Within WC, a (10-10) film of TaN (thickness t ≈ 8 Å) is found to have an electronic DOS in a window of about ±0.2 eV centered on the Fermi energy of 0.406 states/eV per atom.
the (1 0 0) monoclinic NiCoGeSi surface in P2_1 (d_slab = 9.0 Å) was studied in LDA, where its electronic DOS in a window of about ±0.2 eV centered on the Fermi energy equals 0.614 states/eV per atom.
the (0 0 1) C54 TiGe2 surface in Fddd (d_slab = 10.9 Å) was studied in GGA-PBE, where its electronic DOS in a window of about ±0.2 eV centered on the Fermi energy equals 0.722 states/eV per atom.
Within GGA-PBEsol, the (1 1 0) cubic Th surface in Fm-3m (d_slab = 10.5 Å) is found to have an electronic DOS in a window of about ±0.2 eV centered on the Fermi energy of 1.806 states/eV per atom.
Within LDA, the (1 0 0) tetragonal FeMnCaAs2 surface in I-4m2 (d_slab = 5.7 Å) is found to have an electronic DOS in a window of about ±0.2 eV centered on the Fermi energy of 0.785 states/eV per atom, a spin polarization near the Fermi level of 5.91 % and a maximum local spin moment of 2.956 Bohr magnetons.
orthorhombic AgIrSi2 in Pmn2_1 was studied in rev-vdW-DF2, where its electronic DOS in a window of about ±0.2 eV centered on the Fermi energy equals 0.337 states/eV per atom.
Ce2BiO2 in I4/mmm was studied in GGA-PBE, where its electronic DOS in a window of about ±0.2 eV centered on the Fermi energy equals 0.206 states/eV per atom, its spin polarization near the Fermi level equals 6.13 % and its maximum local spin moment equals 1.028 Bohr magnetons.
the (0 1 0) monoclinic Nb2TaN3 surface in Cm (d_slab = 4.4 Å) was studied in GGA-PBEsol, where its electronic DOS in a window of about ±0.2 eV centered on the Fermi energy equals 0.897 states/eV per atom.